Task: estimate the RPBE ΔSCF on r²SCAN+rVV10 geometries result for a surface Mo atom (bonded to H and 10 Mo; level with the adsorbate-free surface's top heavy atom; one of 2 alike) beside reacted MeOH (split into CH3O (on Mo) and H (on Mo)) on bare (110)-oriented molybdenum surface (at a coverage of 0.89/nm²) (remark: other products may be lower).
Answer: binding energy of the Mo 3d5/2 photoemission line (zero at the Fermi level, calibrated using one measured line) 227.64 eV and Mo 3d5/2 chemical shift referenced to the substrate's own Mo 3d5/2 line -0.26 eV